Calculated properties

Formula & Space group & Functional & Result \\
\hline
CuFeO & No. 129 & r2SCAN meta-GGA & mean Bader charge (Cu) -0.01 e; mean Bader charge (Fe) 1.31 e; mean Bader charge (O) -1.30 e \\
Cs₂AgHg₂Br₈ & No. 12 & r²SCAN+rVV10 & mean Bader charge (Cs) 0.84 e; mean Bader charge (Ag) 0.60 e; mean Bader charge (Hg) 0.71 e; mean Bader charge (Br) -0.46 e \\